Simulation summary

formula	space group	system	functional	remark	calculated minimum direct band gap [eV]
C6H11NO5	P1	at 4 GPa	DD-PBE0	-	8.605
hafnium tungsten nitride (Hf₃WN₆)	No. 36	-	HSE	-	3.003
scandium oxide (ScO₂)	No. 12	+1.2% biaxial strain in the (001) plane	r²SCAN+D3(BJ)	-	4.047
ordered Sn₀.₇₅Ge₀.₂₅O₂	No. 47	-	r²SCAN	doubtful	1.538